DFT results

With DFT (r2SCAN), we obtain for In2MoO6 in C2/c a volume of 12.1 Å³ per atom. With DFT (r2SCAN), we obtain for the (31-1) surface of SiB12C2 in Cm (remark: may be polar) a surface energy of 2.52 J/m². With r²SCAN+rVV10, we obtain for the (100) surface of P3O7 in Pnma an ionization energy of 9.39 eV. Calculations on Fe4Co3Ni in Im-3m with DFT (PBEsol) yield a density of 8.67 g/cm³, an energy above competing phases of 51 meV/atom and a states at Fermi level of 1.18 per eV per atom. With r²SCAN+rVV10, we obtain for CuMnRhO4 in Imma a density of 6.53 g/cm³, an energy above competing phases of -9 meV/atom and a cohesive energy of 4.91 eV/atom. With DFT (r2SCAN), we obtain for CaPt3P2F2 in C2/m (nonmagnetic calculation) a density of 9.46 g/cm³, a cohesive energy of 5.28 eV/atom and a states at Fermi level of 0.228 per eV per atom. With r²SCANh, we obtain for Na2HfS3 in C2/m a calculated band gap of 3.06 eV. With hybrid DFT (HSE06), we obtain for AgSnF6 in P-1 a calculated least direct gap of 2.97 eV. Calculations on C15 LaNi2 in Fd-3m with DFT (r2SCAN) yield a magnetic moment of 0.00 μB per atom. With r²SCAN+rVV10, we obtain for FeIn2Se3S in P2_1/c a magnetic moment of 0.00 μB per atom. With PBEsol+DMFT at 600 K with a fixed double counting, we obtain for Nb4VN5 in P63/mmc (double counting: fixed, bands: pbesol, kelvin: 600) a magnetic ions' share of the states at the poorer edge of the gap by DMFT, taken as 0 if there is no gap or a wide band sets it of 0.00 %. With DFT (r2SCAN), we obtain for the (001) surface of LiGaSn2P4 in I-4 a surface energy of 0.78 J/m². With DFT (r2SCAN), we obtain for WRu in P63/mmc (no spin) a volume of 14.7 Å³ per atom. Calculations on the (01-11) surface of Mn4Co4Ni in P-3m1 with DFT (r2SCAN) yield a work function of 3.57 eV. Calculations on Bi2Sb4Te3 in P-3m1 (start: HSE06) with G0W0@HSE06 with spin-orbit coupling yield an inversion energy by G0W0 (negative if inverted) of -0.96 eV. Calculations on CoFe2ScIn2AlO10 in R3m with r²SCAN+U yield a largest atomic moment of 3.81 μB, a magnetisation of 0.00 T and a lead of parallel spins over the best other order of -152 meV per magnetic atom. With DFT (r2SCAN), we obtain for Y2CrMnC4 in Pmm2 a magnetic moment of 0.00 μB per atom. With hybrid DFT (HSE06), we obtain for NH4CrI3 in Cc a calculated band gap of 2.43 eV. With DFT (r2SCAN), we obtain for BaAlSn3 in C2/m a volume of 31.2 Å³ per atom. With r²SCAN+rVV10, we obtain for CuMg3SbF5 in P2_1 a volume of 13.1 Å³ per atom. Calculations on MoNi2ZnP3 in Pm with r²SCAN+rVV10 yield a formation energy of -0.46 eV per atom. Calculations on Ba2CaY2C3 in P6_3/mmc with DFT (r2SCAN) yield a volume of 27.4 Å³ per atom. Calculations on Mo3SiC2 in P-6m2 (no spin) with DFT (r2SCAN) yield a formation energy of -0.07 eV per atom. With PBEsol+DMFT at 600 K with a fixed double counting, paramagnetic, we obtain for ScTa3Fe7Ni in P3m1 (double counting: fixed, bands: pbesol, kelvin: 600) a paramagnet's gap by DMFT of 0.0 eV, a mass enhancement by DMFT of 1.95, an electronic heat capacity coefficient γ by DMFT, per formula unit of 98.1 mJ/(mol K²), a paramagnet's largest lasting local moment along one axis by DMFT of 0.90 μB and a largest instantaneous local moment along one axis by DMFT of 2.01 μB. Calculations on SrCaTiO4 in P4/nmm (compare: mixture) with RPBE yield a volume in RPBE of 13.68 Å³ per atom and a formation energy in RPBE of -2.862 eV per atom. With r²SCAN+U, we obtain for Ti2Si2O7 in P-1 a magnetic moment of 0.00 μB per atom. With DFT (r2SCAN), we obtain for Cu4WO5 in P4_2/mnm a magnetic moment of 0.00 μB per atom. With DFT (r2SCAN), we obtain for Ba2SiSb6 in C2/m a formation energy of -0.52 eV per atom. With r²SCAN+rVV10, we obtain for YBiIrO5 in P2_1/c a calculated band gap of 0.17 eV. Calculations on ClO2F in P2_12_12_1 with diffusion Monte Carlo on cohesion (with LDA's fixed nodes, against r²SCAN) yield a correction by diffusion Monte Carlo to the cohesive energy of -0.28 eV per atom. Calculations on NaCaNdF6 in P3 with r²SCAN0 yield a density of 4.68 g/cm³ and an energy above competing phases of -4 meV/atom. Calculations on BaCo8RuSi4 in I4/mcm with DFT (r2SCAN) yield a formation energy of -0.17 eV per atom.